Simulation summary

1. rhombohedral La5Y3Sb8 (R-3m, #166): r2SCAN+rVV10 (remark: metallic, and in good metals electrons carry most of the heat) bulk-to-shear modulus ratio 1.69, compressional wave velocity 4.18 km/s, transverse sound velocity 2.40 km/s, mean sound velocity vm 2.67 km/s, Debye characteristic temperature 248 K, κL,min 0.49 W/m·K
2. tetragonal Li2PbCdO4 (I-42m, #121): DFT-r2SCAN minimum Li–O interatomic distance 1.98 Å, minimum Pb–O interatomic distance 2.08 Å, minimum Cd–O interatomic distance 2.21 Å
3. Ni4PtGa3 (Pmma): DFT-r2SCAN minimum Ni–Ga interatomic distance 2.43 Å, minimum Ni–Pt interatomic distance 2.59 Å
4. orthorhombic Hf6NiRh5 (Immm, #71): DFT-r2SCAN PDOS(EF) of hafnium 5d orbitals per eV per atom of Hf 0.64, PDOS(EF) of nickel 3d orbitals per eV per atom of Ni 0.40, PDOS(EF) of rhodium 4d orbitals per eV per atom of Rh 0.43
5. orthorhombic TaNbW2B4 (Pmm2, #25): DFT-r2SCAN bulk modulus K 322 GPa
6. Tl3GdS3 (P21/m): r2SCAN+rVV10 6s orbital population per Tl atom (occupied states) 1.8, occupied Tl 6s band centre relative to the VBM -4.35 eV, 6p orbital population per Tl atom (occupied states) 1.0, 5d orbital population per Gd atom (occupied states) 1.8, 4f orbital population per Gd atom (occupied states) 7.1, occupied Gd 4f band centre relative to the VBM -4.22 eV
7. tetragonal CuAuGa2Se4 (I-4, #82): DFT-r2SCAN mh (∥ ab) 0.77 m0, hole effective mass along the c axis 0.46 m0
8. SrLaGe2 (Pmc21): DFT-r2SCAN saturation magnetization 0.078 T, spin polarization ratio at the Fermi level 16 %
9. triclinic C4H5O3F3 (P-1, #2): r2SCAN+rVV10 average Bader volume per C atom 5.7 Å³, average Bader volume per H atom 4.4 Å³, average Bader volume per O atom 16.4 Å³, average Bader volume per F atom 14.7 Å³
10. Li2CoRh2O6 (C2/m): r2SCAN+U minimum Co–O interatomic distance 1.90 Å, minimum Rh–O interatomic distance 2.00 Å, minimum Li–O interatomic distance 2.07 Å
11. rhombohedral CaNi(CO3)2 (R-3, #148): r2SCAN+U shifted to the HSE06 gap index of refraction at 589 nm for light polarized perpendicular to the c-axis 1.80, nc(589 nm) 1.59
12. orthorhombic Nb4AlC2 (Cmcm, #63): DFT-r2SCAN PDOS(EF) of niobium 4d orbitals per eV per atom of Nb 0.62, PDOS(EF) of aluminum 3p orbitals per eV per atom of Al 0.12, PDOS(EF) of carbon 2p orbitals per eV per atom of C 0.083
13. monoclinic Sc5TiN6 (C2/m, #12): DFT-r2SCAN ε1 at 633 nm 6.1, ε2 at 633 nm 0.60
14. Ca5PtAg4 (P4/mmm): DFT-r2SCAN density of states at the Fermi level with spin-orbit coupling 0.65 per eV per atom
15. triclinic CoSnF4 (P-1, #2): r2SCAN+U absolute local spin moment on Co including SOC 2.64 μB
16. monoclinic Ag3UI2Br6 (C2/m, #12): r2SCAN+U shifted to the HSE06 gap RI at 589 nm (close to the ab-plane normal) 1.87, index of refraction along b at a wavelength of 589 nm 1.98, index of refraction at 6° to the a-axis for a wavelength of 589 nm 2.25